Simulation summary

formula; space group; system; theory; remark; result
hafnium zirconium oxide HfZrO4; #7; complex of Sr incorporated on the Hf sublattice and Ta incorporated on the Hf sublattice (SrHf–TaHf), polar orthorhombic phase, Hf and Zr in alternate (001) planes, charge -1, atom: Sr with 8 O at 2.26 to 3.08 Å, part of the defect; r²SCAN ΔSCF; such values missed their lab check, which had only other elements; "Sr 3d XPS chemical shift vs. Sr on the Hf site (q = -2) 0.22 eV; Sr 3d BE shift due to initial-state effects, relative to the Sr-on-Hf defect at q = -2 0.22 eV; final-state contribution to the Sr 3d core-level shift relative to Sr on the Hf site in charge state -2 0.00 eV"
InGaZnO4 (amorphous); -; reaction Ga-O + H2O → Ga-OH + H-O of one molecule with one Ga-O bond, at one 1.84 Å bond picked as typical, with the attacked Ga bonded to 4 O, and the leaving O to 2 Ga and 1 Zn at angles of 118° and 122° to the bond, before the molecule comes; r²SCAN+rVV10; a learned potential made the glass; "atoms-in-molecules (AIM) charge on the Ga undergoing attack 1.86 e; Bader effective charge of the departing O atom -1.28 e"